DFT results

compound & space group & theory & bulk modulus [GPa] \\
\hline
ScSeS & P21/c & DFT (r2SCAN) & 81 \\
triclinic RuPt$_{15}$AsS$_{15}$ & P1 & DFT (r2SCAN) & 152 \\